When 2H-cuprous aluminate in P63/mmc (under uniaxial strain of -4.5% in the [0001] direction) is calculated with GW (G0W0@PBE), the theoretical minimum direct energy gap is 3.599 eV.